DFT results

We ran r2SCAN on Fe5B2P in I4/mcm and found that its maximum phonon wavenumber is 693 1/cm, its first moment of the normalized phonon density of states is 316 1/cm, its Debye temperature from the first moment of the phonon density of states is 607 K, its largest phonon DOS gap is 103 1/cm, its E_ZPE is 58.9 meV atom⁻¹ and its constant-volume specific heat capacity at 298 K is 0.487 J/(g K).
We ran r2SCAN+rVV10 on SrMgSe2 in R-3m and found that its maximum phonon wavenumber is 292 1/cm, its frequency of the highest longitudinal optical (LO) mode at the Γ point is 292 1/cm, its first moment of the normalized phonon density of states is 141 1/cm, its Debye temperature from the first moment of the phonon density of states is 271 K, its largest phonon DOS gap is 0 1/cm and its E_ZPE is 26.3 meV atom⁻¹.
We ran r2SCAN+U on NiTeO4 in Imma and found that its maximum phonon wavenumber is 749 1/cm, its frequency of the highest longitudinal optical (LO) mode at the Γ point is 749 1/cm, its first moment of the normalized phonon density of states is 389 1/cm, its Debye temperature from the first moment of the phonon density of states is 746 K, its largest phonon DOS gap is 41 1/cm and its E_ZPE is 72.3 meV atom⁻¹.
When AuBr in P42/ncm is calculated with r2SCAN+rVV10, the maximum phonon wavenumber is 244 1/cm, the first moment of the normalized phonon density of states is 99 1/cm, the Debye temperature from the first moment of the phonon density of states is 190 K, the largest phonon DOS gap is 30 1/cm, the E_ZPE is 18.4 meV atom⁻¹ and the constant-volume specific heat capacity at 298 K is 0.175 J/(g K).